First-principles data

CoAuIn in Imma, no. 74 by PET-OMat-S (machine-learned potential) => shear modulus (Hill average) 43.03 GPa, Young's modulus (Hill average) 112.1 GPa, Poisson's ratio (Hill average) 0.302, longitudinal speed of sound in a polycrystal 3.732 km/s, transverse speed of sound in a polycrystal 1.987 km/s, elastic Debye temperature 248.5 K
YLu3Sb2S2 in Cm, no. 8 by r²SCAN => energy of formation -1.7 eV per atom
antiperovskite Sc3InN, -3.6% uniaxial strain along [110] by optB88-vdW (remark: without LO-TO splitting) => top optical phonon 512 cm⁻¹
Li2CdI4 in C2/m, no. 12 by PBEsol => bulk modulus 16 GPa
HfV3CN2 in Imm2, no. 44 by r²SCAN (remark: doubtful: two programs disagree under PBEsol) => energy of formation -1.0 eV per atom
HfZrNiS4 in Cm by PBEsol => lowest optical phonon at the zone centre (negative if imaginary) 99.62 cm⁻¹
ScRh2Ag in P4/mmm, no. 123 by PBEsol => resistivity at 300 K 26 μΩ cm
AlBN2 in P-4m2, no. 115, at 5 GPa by HSE06+BSE => refractive index at 589 nm with excitons 2.270